Computed values

* Ho3 Ni2 O9 Ta1 (P2_1/c): r²SCAN+U elastic shear modulus 85 GPa, modulus of elasticity in tension 221 GPa
* B5 Be1 Zr3 (P2/m): r²SCAN elastic shear modulus 217 GPa, modulus of elasticity in tension 489 GPa
* Sr4Ti4N7 (P-42m): r²SCAN elastic shear modulus 44 GPa, modulus of elasticity in tension 117 GPa
* Si1 Ti1 Y1 (P4/nmm): r²SCAN+rVV10 elastic shear modulus 61 GPa, modulus of elasticity in tension 151 GPa